First-principles data

According to r2SCAN+rVV10, Er-doped tetragonal (P42/nmc) ZrO2 with Er on 6.25% of cation sites and compensating vacancies on 1.56% of O sites (in-plane lattice fixed to the polar phase's (001) plane at 0% biaxial strain, most stable orientation of this phase, one Zr30Er2O63 special quasirandom structure) has an effective coordination number of Er of 7.5, a mean bond length of Er of 2.310 Å, an effective coordination number of Zr of 6.4, a mean bond length of Zr of 2.150 Å, an effective coordination number of O of 3.3 and a mean bond length of O of 2.158 Å.

At the RPBE//rev-vdW-DF2 level, the reaction acac* + CH3OH* → Hacac* + CH3O* on Mo(321) (Hacac: acetylacetone (enol), acac: acetylacetonate) shows an activation barrier from the separately adsorbed reactants of 0.62 eV.

At the ωB97M(2) with measured sublimation enthalpies level, the reaction Rh(acac)(CO)2(g) + 6 HCOOH(g) → Rh(s) + 13 CO(g) + 13/2 H2(g) + 3 H2O(g) (acac: acetylacetonate) (remark: the same calculation in ωB97M-V missed its lab check) shows a reaction enthalpy at 298 K of 8.23 eV.

According to rev-vdW-DF2, Al(CH3)3Cl* → Al(CH3)3* + Cl* on the Al-terminated Al3Ti(110) surface (remark: this method missed its lab check; only an estimate, as no saddle converged) has an activation barrier from the adsorbed reactant of 0.27 eV.